{"formula": "tetragonal P42/nmc Hf₀.₅Zr₀.₅O₂ with Sc and W substituting 6.25% and 3.12% of the cations, respectively", "case": "stress-free, one quasi-random Zr15Hf14Sc2WO64 cell", "xc": "LDA", "remark": "not checked against measurements", "shortest edge of the pseudocubic cell [Å]": 5.013, "middle edge of the pseudocubic cell [Å]": 5.016, "longest edge of the pseudocubic cell [Å]": 5.104}
{"formula": "P42/nmc tetragonal HfO₂, Pr on 12.5% of cation sites, compensating O vacancies on 3.12% of O sites", "case": "stress-free, one quasi-random Hf28Pr4O62 cell", "xc": "r2SCAN+rVV10", "remark": "not checked against measurements; the tetragonal cell is distorted, and is tetragonal only on average", "shortest edge of the pseudocubic cell [Å]": 5.114, "middle edge of the pseudocubic cell [Å]": 5.123, "longest edge of the pseudocubic cell [Å]": 5.181}
{"formula": "Pbca ZrO₂ doped with 3.12% Ca on the cation sublattice, with 1.56% charge-compensating plus 1.56% uncompensated vacancies on the O sublattice", "case": "stress-free, one quasi-random Zr31CaO62 cell", "xc": "PBEsol", "remark": "not checked against measurements", "shortest edge of the pseudocubic cell [Å]": 5.024, "middle edge of the pseudocubic cell [Å]": 5.085, "longest edge of the pseudocubic cell [Å]": 5.247}
{"formula": "monoclinic (P21/c) ZrO2 with La on 12.5% of the cation sites, Ce on 6.25% of the cation sites and compensating vacancies on 3.12% of the O sites", "case": "stress-free, one quasi-random Zr26La4Ce2O62 cell", "xc": "PBEsol", "remark": "not checked against measurements", "shortest edge of the pseudocubic cell [Å]": 5.226, "middle edge of the pseudocubic cell [Å]": 5.274, "longest edge of the pseudocubic cell [Å]": 5.360}
{"formula": "ZrO₂ with the monoclinic P21/c structure and 12.5% cationic substitution by Ge", "case": "stress-free, one quasi-random Zr28Ge4O64 cell", "xc": "r²SCAN", "remark": "not checked against measurements; the monoclinic phase is strongly distorted", "shortest edge of the pseudocubic cell [Å]": 5.116, "middle edge of the pseudocubic cell [Å]": 5.123, "longest edge of the pseudocubic cell [Å]": 5.373}
{"formula": "Ga-doped antipolar orthorhombic Pbca Hf₀.₅Zr₀.₅O₂ with 6.25% Ga on the cation sites and 1.56% charge-compensating O vacancies on the O sites", "case": "clamped to the polar phase's (001) plane at +2% biaxial strain, in its own lowest orientation, one quasi-random Hf15Zr15Ga2O63 cell", "xc": "PBEsol", "remark": "not checked against measurements", "shortest edge of the pseudocubic cell [Å]": 4.920, "middle edge of the pseudocubic cell [Å]": 5.123, "longest edge of the pseudocubic cell [Å]": 5.340}
{"formula": "Hf₀.₅Zr₀.₅O₂ (Pbcn, SG 60) with cerium at 6.25% of cation sites", "case": "clamped to the polar phase's (001) plane at -3% biaxial strain, in its own lowest orientation, one quasi-random Hf15Zr15Ce2O64 cell", "xc": "r2SCAN+rVV10", "remark": "not checked against measurements", "shortest edge of the pseudocubic cell [Å]": 4.915, "middle edge of the pseudocubic cell [Å]": 5.112, "longest edge of the pseudocubic cell [Å]": 5.779}
{"formula": "monoclinic HfO₂ (P21/c)", "case": "clamped to the polar phase's (001) plane at 0% biaxial strain, in its own lowest orientation", "xc": "LDA", "remark": "not checked against measurements", "shortest edge of the pseudocubic cell [Å]": 4.977, "middle edge of the pseudocubic cell [Å]": 5.182, "longest edge of the pseudocubic cell [Å]": 5.205}
{"formula": "monoclinic P21/c HfO₂ with 6.25% cation-site In doping and 1.56% of O sites vacant for charge compensation", "case": "clamped to the polar phase's (111) plane at 0% biaxial strain, in its own lowest orientation, one quasi-random Hf30In2O63 cell", "xc": "LDA", "remark": "not checked against measurements", "shortest edge of the pseudocubic cell [Å]": 5.015, "middle edge of the pseudocubic cell [Å]": 5.124, "longest edge of the pseudocubic cell [Å]": 5.334}
{"formula": "P42/nmc tetragonal ZrO₂, Yb on 6.25% of cation sites, compensating O vacancies on 1.56% of O sites", "case": "stress-free, one quasi-random Zr30Yb2O63 cell", "xc": "r²SCAN", "remark": "not checked against measurements", "shortest edge of the pseudocubic cell [Å]": 5.104, "middle edge of the pseudocubic cell [Å]": 5.109, "longest edge of the pseudocubic cell [Å]": 5.203}
{"formula": "antipolar orthorhombic (Pbca) ZrO2 with Si on 6.25% of the cation sites, with the dopants filling adjacent cation planes in turn, normal to the polar phase's c axis", "case": "stress-free, Zr30Si2O64 cell", "xc": "LDA", "remark": "not checked against measurements", "shortest edge of the pseudocubic cell [Å]": 4.980, "middle edge of the pseudocubic cell [Å]": 5.027, "longest edge of the pseudocubic cell [Å]": 5.221}
{"formula": "orthorhombic antipolar Hf₀.₅Zr₀.₅O₂ (space group No. 61, Pbca) containing titanium on 6.25% of its cation sites", "case": "clamped to the polar phase's (111) plane at -1% biaxial strain, in its own lowest orientation, one quasi-random Hf15Zr15Ti2O64 cell", "xc": "r2SCAN+rVV10", "remark": "not checked against measurements", "shortest edge of the pseudocubic cell [Å]": 4.981, "middle edge of the pseudocubic cell [Å]": 5.035, "longest edge of the pseudocubic cell [Å]": 5.211}
{"formula": "ZrO₂ (polar orthorhombic Pca2₁) doped with Y on 6.25% of the cation sublattice and charge-balanced by vacancies on 1.56% of O sites", "case": "clamped to the polar phase's (111) plane at 0% biaxial strain, in its own lowest orientation, one quasi-random Zr30Y2O63 cell", "xc": "r²SCAN", "remark": "not checked against measurements", "shortest edge of the pseudocubic cell [Å]": 5.089, "middle edge of the pseudocubic cell [Å]": 5.132, "longest edge of the pseudocubic cell [Å]": 5.290}
{"formula": "t-phase Hf₀.₅Zr₀.₅O₂ (space group P42/nmc)", "case": "clamped to the polar phase's (111) plane at -1% biaxial strain, in its own lowest orientation, one quasi-random Hf16Zr16O64 cell", "xc": "LDA", "remark": "not checked against measurements", "shortest edge of the pseudocubic cell [Å]": 5.003, "middle edge of the pseudocubic cell [Å]": 5.005, "longest edge of the pseudocubic cell [Å]": 5.111}
{"formula": "nonpolar orthorhombic Pbcn HfO₂ co-doped with 12.5% La on the cation sublattice and 6.25% F on the anion sublattice", "case": "stress-free, one quasi-random Hf28La4O60F4 cell", "xc": "r²SCAN", "remark": "not checked against measurements", "shortest edge of the pseudocubic cell [Å]": 5.006, "middle edge of the pseudocubic cell [Å]": 5.282, "longest edge of the pseudocubic cell [Å]": 5.748}
{"formula": "monoclinic P21/c phase of HfO₂ with 6.25 cat.% Y, a compensating O-vacancy site fraction of 1.56% and an uncompensated one of 1.56%", "case": "stress-free, one quasi-random Hf30Y2O62 cell", "xc": "r²SCAN", "remark": "not checked against measurements", "shortest edge of the pseudocubic cell [Å]": 5.131, "middle edge of the pseudocubic cell [Å]": 5.195, "longest edge of the pseudocubic cell [Å]": 5.304}
{"formula": "tetragonal (P42/nmc) ZrO2 with Co on 6.25% of the cation sites and compensating vacancies on 3.12% of the O sites", "case": "stress-free, one quasi-random Zr30Co2O62 cell", "xc": "HSE06", "remark": "not checked against measurements", "shortest edge of the pseudocubic cell [Å]": 5.075, "middle edge of the pseudocubic cell [Å]": 5.079, "longest edge of the pseudocubic cell [Å]": 5.168}
{"formula": "P42/nmc tetragonal ZrO₂, Sr on 6.25% of cation sites, compensating O vacancies on 3.12% of O sites", "case": "clamped to the polar phase's (111) plane at +2% biaxial strain, in its own lowest orientation, one quasi-random Zr30Sr2O62 cell", "xc": "r2SCAN+rVV10", "remark": "not checked against measurements; the tetragonal cell is distorted, and is tetragonal only on average", "shortest edge of the pseudocubic cell [Å]": 5.132, "middle edge of the pseudocubic cell [Å]": 5.163, "longest edge of the pseudocubic cell [Å]": 5.253}
{"formula": "Ba-doped antipolar orthorhombic Pbca HfO₂ with 3.12% Ba on the cation sites and 1.56% charge-compensating O vacancies on the O sites", "case": "clamped to the polar phase's (111) plane at +3% biaxial strain, in its own lowest orientation, one quasi-random Hf31BaO63 cell", "xc": "r²SCAN", "remark": "not checked against measurements", "shortest edge of the pseudocubic cell [Å]": 5.102, "middle edge of the pseudocubic cell [Å]": 5.149, "longest edge of the pseudocubic cell [Å]": 5.322}
{"formula": "P42/nmc tetragonal ZrO₂, Gd on 6.25% of cation sites, compensating O vacancies on 1.56% of O sites", "case": "clamped to the polar phase's (001) plane at +1% biaxial strain, in its own lowest orientation, one quasi-random Zr30Gd2O63 cell", "xc": "r2SCAN+rVV10", "remark": "not checked against measurements", "shortest edge of the pseudocubic cell [Å]": 5.077, "middle edge of the pseudocubic cell [Å]": 5.139, "longest edge of the pseudocubic cell [Å]": 5.330}
{"formula": "centrosymmetric orthorhombic (Pbcn) HfO₂ with Mg dopants on 3.12% of the metal sites and dopant-compensating vacancies on 1.56% of the O sites", "case": "clamped to the polar phase's (001) plane at -1% biaxial strain, in its own lowest orientation, one quasi-random Hf31MgO63 cell", "xc": "r2SCAN+rVV10", "remark": "not checked against measurements", "shortest edge of the pseudocubic cell [Å]": 4.965, "middle edge of the pseudocubic cell [Å]": 5.171, "longest edge of the pseudocubic cell [Å]": 5.649}
{"formula": "monoclinic P21/c Hf₀.₅Zr₀.₅O₂ with 6.25% cation-site Al doping and 1.56% of O sites vacant for charge compensation", "case": "clamped to the polar phase's (111) plane at +2% biaxial strain, in its own lowest orientation, one quasi-random Hf15Zr15Al2O63 cell", "xc": "r²SCAN", "remark": "not checked against measurements", "shortest edge of the pseudocubic cell [Å]": 4.965, "middle edge of the pseudocubic cell [Å]": 5.131, "longest edge of the pseudocubic cell [Å]": 5.286}
{"formula": "monoclinic (P21/c) ZrO2 with N on 6.25% of the anion sites and compensating vacancies on 3.12% of the O sites", "case": "stress-free, Zr32O58N4 cell", "xc": "HSE06", "remark": "not checked against measurements", "shortest edge of the pseudocubic cell [Å]": 5.166, "middle edge of the pseudocubic cell [Å]": 5.198, "longest edge of the pseudocubic cell [Å]": 5.323}
{"formula": "P42/nmc tetragonal ZrO₂, Ga on 12.5% of cation sites, compensating O vacancies on 3.12% of O sites", "case": "clamped to the polar phase's (111) plane at +2% biaxial strain, in its own lowest orientation, one quasi-random Zr28Ga4O62 cell", "xc": "PBEsol", "remark": "not checked against measurements; the tetragonal cell is distorted, and is tetragonal only on average", "shortest edge of the pseudocubic cell [Å]": 5.095, "middle edge of the pseudocubic cell [Å]": 5.102, "longest edge of the pseudocubic cell [Å]": 5.214}